{"compound": "α-cristobalite SiO2(101) with 4.9 single silanols per nm²", "system": "band of the rock of CH3 bonded to N (mixed with the antisymmetric N-C stretch of CH3 bonded to N; the 4th highest in wavenumber of 4 such; one mode per cell) at the reacting site after the step O-SiMe3* + SiH(NMe2)3 → O-SiH(NMe2)2* + SiMe3(NMe2) (earlier: SiMe3(NMe2) binds at O-H and loses NMe2 as HNMe2), 1.6 nm² cell", "method": "rev-vdW-DF2", "remark": "not checked against measurements; the product may have lower forms", "infrared intensity (per cell, field normal to the surface) [km/mol]": 6.4}
{"compound": "HfO2(-111) (monoclinic, hydroxylated, terminal OH 2.3/nm², bridging OH 2.3/nm²)", "system": "band of the bend of OH bonded to two Hf (the lower in wavenumber of 2 such; 2 modes per cell) at the reacting site after the step O-H* + MoF6 → O-MoF5* + HF, supercell cross-section 1.3 nm²", "method": "GGA-PBEsol", "remark": "not checked against measurements; other bonds also changed, which the equation doesn't show; the product may have lower forms", "infrared intensity (per cell, field normal to the surface) [km/mol]": 18}
{"compound": "pristine Ru(0001)", "system": "band of the C-H stretch of CH3 bonded to N (the 4th highest in wavenumber of 5 such; 2 modes per cell) at the reacting site after the step Hf(NMe2)4 → Hf(NMe2)3* + NMe2*, supercell cross-section 1.0 nm²", "method": "GGA-PBEsol", "remark": "not checked against measurements; the product may have lower forms", "infrared intensity (per cell, field normal to the surface) [km/mol]": 0.7}
{"compound": "pristine Mo(110)", "system": "band of the antisymmetric C-H stretch of CH3 bonded to Si (2 modes per cell) at the reacting site after the step SiHMe3 → SiMe3* + H*, supercell cross-section 1.1 nm²", "method": "r2SCAN+rVV10", "remark": "not checked against measurements; the product may have lower forms", "infrared intensity (per cell, field normal to the surface) [km/mol]": 2.9}
{"compound": "amorphous Al2O3 with a surface OH density of 7.2 nm⁻²", "system": "band of the O-H stretch of hydrogen-bonded OH bonded to two Al (the lower in wavenumber of 2 such; one mode per cell) at the reacting site before the step O-H* + HfCl4 → O-HfCl3* + HCl, supercell cross-section 1.1 nm²", "method": "GGA-PBEsol", "remark": "not checked against measurements; one small patch, and a learned potential made the glass; other bonds also changed, which the equation doesn't show", "infrared intensity (per cell, field normal to the surface) [km/mol]": 69}
{"compound": "otherwise bare Si(001)-2×1", "system": "band of the bend of SiH bonded to Ge and two Si (mixed with the bend of SiH bonded to three Si; the higher in wavenumber of 2 such; one mode per cell) at the reacting site after the step SiH2* → SiH* + H* (bridging neighbouring atoms of two dimers in one row (Si and Ge)), supercell cross-section 2.4 nm²", "method": "rev-vdW-DF2", "remark": "not checked against measurements; the product may have lower forms", "infrared intensity (per cell, field normal to the surface) [km/mol]": 0.0}
{"compound": "(0001)-oriented hexagonal La2O3 with a hydroxylated surface (OH coverage: 10.0 nm⁻²)", "system": "band of the antisymmetric La-O stretch of OH bonded to three La (mixed with the bend of OH bonded to three La; 4 modes per cell), supercell cross-section 1.2 nm²", "method": "GGA-PBEsol", "remark": "not checked against measurements; one of several forms of this termination; less sure, as it couples to atoms that were held; rough, from few k-points", "infrared intensity (per cell, summed over both in-plane directions) [km/mol]": 340}
{"compound": "β-Si3N4(0001) surface terminated with 6.0 NH2 and 6.0 NH per nm²", "system": "band of the wag of NH2 bonded to two Si (one mode per cell) at the reacting site after the step N-MoF5* + NH3 → N-MoF4(NH2)* + HF (earlier: MoF6 binds at N-H and loses F as HF; one surface proton had also moved), supercell cross-section 1.5 nm²", "method": "rev-vdW-DF2", "remark": "not checked against measurements; the product may have lower forms", "infrared intensity (per cell, field normal to the surface) [km/mol]": 12}
{"compound": "amorphous InGaZnO4 with 6.9 OH per nm²", "system": "band of the torsion of OH bonded to Ga (one mode per cell) at the reacting site before the step O-H* + MoO2Cl2 → O-MoO2Cl* + HCl, 1.2 nm² cell", "method": "r2SCAN+rVV10", "remark": "not checked against measurements; one small patch, and a learned potential made the glass", "infrared intensity (per cell, field normal to the surface) [km/mol]": 17}